Compound  Symmetry  Case  Method  Remark  Conduction band minimum below the vacuum level [eV]  lab value
Bi2Te3  R-3m  sheet, thickness of 2 layers  r2SCAN+D3(BJ)  -  4.34  Bi2Te3 (R-3m): electron affinity = 5.2 eV
In5GaTe2Se4  -  sheet  PBEsol  doubtful  4.47  -
HgZnSSe  P3m1  (11-20) surface plane, 6.1 Å slab  r2SCAN  -  4.11  -
Bi3SbTe6  Cm  sheet, thickness of 3 layers  PBE0@PBE  doubtful  4.14  -
MgSn3O4  I4mm  sheet, thickness of 2 layers  PBE0@PBE  doubtful  3.18  -
GeP  -  Si substituting for P (site 1 of 3) in a sheet, 1 in 18  PBE+D3  doubtful  5.17  -
BiSbTe3  R3m  sheet, 1-layer slab  PBE+D3(BJ)  -  4.28  -
fluorite-type SrCl2  Fm-3m  (110) surface plane, 12.2 Å slab  SCAN  -  1.18  -